{"compound": "amorphous InGaZnO4 generated with a cooling rate of 270 K/ps", "system": "O atom (bonded to 2 In and 1 Ga; 3.92 Å from the defect) at an O vacancy holding one H (charge +1; as H on metal; the missing O was bonded to 2 In, 1 Ga and 1 Zn; nearest metals In at 2.0 Å, Zn at 2.2 Å, In at 2.8 Å, Ga at 3.3 Å and Ga at 3.5 Å)", "method": "r2SCAN", "remark": "not checked against measurements; a learned potential made the glass; includes a lasting rearrangement of the glass; without the cell's charged background, about 0.2 eV higher per unit of positive charge; with the core hole its sign may differ", "initial-state O 1s binding-energy shift (relative to its element's mean in the defect-free film) [eV]": -0.43, "initial-state O 1s binding-energy shift (relative to the same atom without the defect) [eV]": -0.06}
{"compound": "amorphous indium gallium zinc oxide with an atomic ratio of In:Ga:Zn = 2:1:3", "system": "O atom (bonded to 2 In and 1 Ga; 3.15 Å from the defect) at an O vacancy (charge 0; the missing O was bonded to 2 In, 1 Ga and 1 Zn; nearest metals In at 1.9 Å, In at 2.2 Å, Ga at 2.4 Å, Zn at 3.0 Å and Zn at 3.4 Å)", "method": "r2SCAN", "remark": "not checked against measurements; a learned potential made the glass; includes a lasting rearrangement of the glass; with the core hole its sign may differ", "initial-state O 1s binding-energy shift (relative to its element's mean in the defect-free film) [eV]": -0.31, "initial-state O 1s binding-energy shift (relative to the same atom without the defect) [eV]": 0.06}
{"compound": "amorphous indium gallium zinc oxide with an atomic ratio of In:Ga:Zn = 3:1:2", "system": "O atom (bonded to 2 In and 1 Ga; 2.50 Å from the defect) at an O vacancy (charge +2; the missing O was bonded to 2 In, 1 Ga and 1 Zn; nearest metals In at 2.1 Å, In at 2.3 Å, Ga at 2.4 Å, Zn at 2.9 Å and Ga at 3.3 Å)", "method": "r2SCAN", "remark": "not checked against measurements; a learned potential made the glass; includes a lasting rearrangement of the glass; without the cell's charged background, about 0.2 eV higher per unit of positive charge; with the core hole its sign may differ", "initial-state O 1s binding-energy shift (relative to its element's mean in the defect-free film) [eV]": 0.40, "initial-state O 1s binding-energy shift (relative to the same atom without the defect) [eV]": 0.18}
{"compound": "amorphous In-Ga-O with In:Ga = 3:1", "system": "O atom (bonded to 1 In and 2 Ga; 2.84 Å from the defect) at an O vacancy holding one H (charge +1; as H on metal; the missing O was bonded to 3 In and 1 Ga; nearest metals Ga at 1.7 Å, In at 2.2 Å, In at 2.5 Å, Ga at 3.3 Å and In at 3.4 Å)", "method": "r2SCAN", "remark": "not checked against measurements; a learned potential made the glass; without the cell's charged background, about 0.2 eV higher per unit of positive charge; with the core hole its sign may differ", "initial-state O 1s binding-energy shift (relative to its element's mean in the defect-free film) [eV]": 0.41, "initial-state O 1s binding-energy shift (relative to the same atom without the defect) [eV]": 0.08}
{"compound": "amorphous indium gallium zinc oxide with an atomic ratio of In:Ga:Zn = 1:1:2", "system": "O atom (bonded to 1 Ga and 2 Zn; 3.71 Å from the defect) at an O vacancy holding one H (charge -1; as H on metal; the missing O was bonded to 2 In and 2 Zn; nearest metals In at 1.7 Å, Zn at 1.9 Å, Zn at 2.0 Å, Zn at 2.6 Å and Zn at 3.3 Å)", "method": "r2SCAN", "remark": "not checked against measurements; a learned potential made the glass; it may ionize in a larger cell; metals trap two of the electrons, and in HSE06 such forms are almost never as stable as charge +1; includes a lasting rearrangement of the glass; without the cell's charged background, about 0.2 eV higher per unit of positive charge; with the core hole its sign may differ", "initial-state O 1s binding-energy shift (relative to its element's mean in the defect-free film) [eV]": -0.61, "initial-state O 1s binding-energy shift (relative to the same atom without the defect) [eV]": 0.05}
{"compound": "amorphous indium gallium zinc oxide with an atomic ratio of In:Ga:Zn = 4:2:3", "system": "O atom (bonded to 1 In and 2 Zn; 3.51 Å from the defect) at an O vacancy (charge 0; the missing O was bonded to 2 In and 2 Zn; nearest metals In at 2.1 Å, Zn at 2.1 Å, Zn at 2.6 Å, In at 3.2 Å and In at 3.5 Å)", "method": "r2SCAN", "remark": "not checked against measurements; a learned potential made the glass; it may ionize in a larger cell; includes a lasting rearrangement of the glass; with the core hole its sign may differ", "initial-state O 1s binding-energy shift (relative to its element's mean in the defect-free film) [eV]": -0.48, "initial-state O 1s binding-energy shift (relative to the same atom without the defect) [eV]": -0.03}
{"compound": "amorphous indium gallium zinc oxide with an atomic ratio of In:Ga:Zn = 1:2:1", "system": "O atom (bonded to 2 In and 1 Ga; 2.85 Å from the defect) at an O vacancy holding one H (charge -1; as H on metal; the missing O was bonded to 3 In and 1 Ga; nearest metals Ga at 2.3 Å, In at 2.3 Å, In at 2.4 Å, In at 2.5 Å and Zn at 3.1 Å)", "method": "r2SCAN", "remark": "not checked against measurements; a learned potential made the glass; it may ionize in a larger cell; metals trap two of the electrons, and in HSE06 such forms are almost never as stable as charge +1; includes a lasting rearrangement of the glass; without the cell's charged background, about 0.2 eV higher per unit of positive charge; with the core hole its sign may differ", "initial-state O 1s binding-energy shift (relative to its element's mean in the defect-free film) [eV]": -0.44, "initial-state O 1s binding-energy shift (relative to the same atom without the defect) [eV]": 0.04}